Relaxed structures from a DFT study of these cases:
- bulk tetragonal (P42/nmc) Hf0.5Zr0.5O2; ordered alloy, clamped to the polar phase's lattice in its (100) plane, pseudocubic indices, fourfold axis in the plane along the polar phase's long axis
- bulk fcc Ni; stress-free
- a shorted capacitor of tetragonal (P42/nmc) Hf0.5Zr0.5O2 (100) between Ni(001) electrodes; 8 cation planes thick, ordered alloy, clamped to the polar phase's lattice, pseudocubic indices, fourfold axis in the plane along the polar phase's long axis, fcc Ni strained to fit the film, abrupt single-domain model

They can include metastable forms, forms that only their symmetry keeps from distorting, and reference structures, such as a clean host or a free molecule. Many lattices were held, and may come from another functional. Learned potentials proposed many of the starting structures, and made any amorphous part.

A periodic stack of film and electrode (16 Hf, 54 Ni, 64 O and 16 Zr atoms, net moment 37.7 μB), relaxed in r2SCAN+rVV10 with its third lattice vector free:
150
Lattice="5.2469 5.0351 0 -5.2438 5.0351 0 0.0052 -2.5759 31.6097" pbc="T T T"
Zr -2.484 2.537 0.044
Hf 0.003 0.14 0.102
Zr 2.502 2.538 0.06
Hf 0.015 4.934 0.113
O -3.772 3.883 1.093
O -1.451 6.231 1.123
O 1.181 6.385 1.085
O -1.16 8.767 1.098
O -1.389 1.269 1.444
O 1.135 1.352 1.412
O -1.116 3.725 1.418
O 1.412 3.813 1.477
Hf 0.004 7.559 2.371
Zr -2.626 5.044 2.498
Zr 2.653 5.059 2.54
Hf 0.014 2.539 2.688
O -4.235 3.818 3.623
O 3.673 3.768 3.732
O -1.015 6.3 3.674
O 1.567 6.33 3.709
O 1.61 1.239 3.876
O -1.027 1.283 3.947
O -1.6 3.823 3.88
O 1.032 3.757 4.014
Hf 0.092 -0.042 5.053
Zr -2.6 2.453 5.074
Zr 2.614 2.578 5.097
Hf -0.099 5.093 5.061
O -3.637 3.801 6.218
O 4.243 3.766 6.29
O -1.575 6.288 6.303
O 1.035 6.291 6.294
O 1.021 1.227 6.371
O -1.589 1.297 6.419
O -0.992 3.805 6.392
O 1.634 3.694 6.515
Hf 0.038 2.519 7.628
Zr -2.629 5.004 7.59
Zr 2.664 5.04 7.644
Hf -0.022 7.52 7.591
O -4.212 3.786 8.741
O -1.005 1.238 8.874
O 1.612 1.237 8.878
O 3.684 3.737 8.857
O -1.562 3.776 8.901
O -1.024 6.274 8.88
O 1.552 6.273 8.873
O 1.033 3.724 9.015
Hf 0.035 -0.04 10.127
Zr -2.589 2.472 10.106
Zr 2.615 2.506 10.164
Hf -0.024 5.024 10.165
O -3.613 3.82 11.24
O -1.591 1.177 11.325
O 1.02 1.251 11.385
O 4.254 3.71 11.366
O -1.004 3.748 11.468
O 1.608 3.714 11.537
O -1.576 6.261 11.457
O 1.034 6.26 11.455
Hf 0.097 2.525 12.704
Zr -2.633 4.935 12.657
Zr 2.651 5.063 12.677
Hf -0.097 7.455 12.695
O -4.213 3.759 13.743
O -1.025 1.198 13.802
O 1.613 1.242 13.881
O 3.647 3.695 13.877
O -1.57 3.751 14.026
O 1.568 6.224 14.039
O 1.012 3.699 14.133
O -1.012 6.255 14.087
Hf 0.013 -0.056 15.066
Zr -2.597 2.46 15.212
Zr 2.623 2.473 15.257
Hf 0.004 4.992 15.385
O 1.135 1.131 16.343
O -1.389 1.215 16.307
O -3.832 3.707 16.279
O 4.131 3.794 16.338
O -1.45 6.324 16.636
O 1.475 3.636 16.662
O -1.16 3.788 16.659
O 1.182 6.17 16.667
Hf 0.019 7.62 17.644
Hf 0.005 2.343 17.652
Zr -2.741 4.984 17.695
Zr 2.763 4.983 17.71
O 1.57 1.48 18.719
O -3.698 3.437 18.736
O 3.705 3.45 18.719
O -1.528 1.502 18.752
Ni 2.634 2.472 20.12
Ni 0.88 4.217 20.201
Ni -0.857 5.765 20.197
Ni -0.814 2.551 20.268
Ni -2.601 4.153 20.273
Ni 2.625 5.826 20.278
Ni 0.84 7.432 20.266
Ni 0.853 0.775 20.374
Ni 4.417 4.168 20.374
Ni 2.647 0.805 22.012
Ni 4.369 2.432 22.012
Ni 0.895 2.514 22.012
Ni 2.617 4.142 22.012
Ni -0.875 4.156 22.012
Ni 0.898 5.831 22.012
Ni 0.879 -0.897 22.067
Ni -0.858 0.808 22.066
Ni -2.611 2.476 22.063
Ni -0.871 -0.891 23.798
Ni -2.612 0.793 23.803
Ni 0.887 0.805 23.799
Ni -4.367 2.463 23.806
Ni -0.859 2.488 23.806
Ni 2.631 2.475 23.795
Ni -2.614 4.158 23.804
Ni 0.885 4.159 23.795
Ni -0.865 5.826 23.794
Ni 0.885 -0.891 25.568
Ni -0.869 0.806 25.569
Ni 2.628 0.791 25.563
Ni -2.613 2.476 25.571
Ni 0.879 2.489 25.561
Ni 4.383 2.46 25.56
Ni -0.865 4.16 25.571
Ni 2.634 4.159 25.563
Ni 0.885 5.826 25.57
Ni -0.862 -0.897 27.3
Ni 0.876 0.81 27.3
Ni 2.628 2.475 27.304
Ni -2.628 0.809 27.353
Ni -4.35 2.433 27.352
Ni -0.874 2.519 27.356
Ni -2.597 4.143 27.354
Ni 0.894 4.159 27.355
Ni -0.878 5.83 27.354
Ni 0.849 -0.866 28.99
Ni -0.833 0.777 28.991
Ni 2.636 0.793 29.089
Ni 4.428 2.394 29.098
Ni 0.835 2.555 29.102
Ni 2.622 4.156 29.086
Ni -2.609 2.478 29.246
Ni -0.856 4.226 29.174
Ni 0.884 5.772 29.165
O -1.538 1.497 30.647
O 1.547 1.506 30.628
O 3.717 3.439 30.612
O -3.673 3.467 30.646
